Simulation summary

ordered PtS$_{0.5}$Se$_{1.5}$ (010) (Cm), 7.4 Å film
functional: GGA-PBEsol
work function: 5.31 eV

ZrTi2N3 (Immm), (001) surface, 9.3 Å film
functional: r²SCAN
work function: 3.24 eV

CsCl-type AlRu (110), 6.4 Å film
functional: GGA-PBE
work function: 4.71 eV

LiCu$_2$Cd intermetallic (P6$_3$/mmc), (10$\bar{1}$0) slab, 3.7 Å film
functional: GGA-PBE
work function: 4.31 eV

Ta$_3$Cu intermetallic (Pm$\bar{3}$m), (111) slab, 7.0 Å film
functional: GGA-PBEsol
work function: 4.73 eV

rock-salt zirconium mononitride (001), 13.7 Å film
functional: r²SCAN+SOC
work function: 2.12 eV
measured: ZrN (Fm-3m): work function 3.9 eV

Cu$_2$MnSn intermetallic (Ama2), (100) slab, 4.3 Å film
functional: GGA-PBE
remark: not the ground state
work function: 4.21 eV

Nb2SeTe3, sheet
functional: GGA-PBEsol
work function: 5.12 eV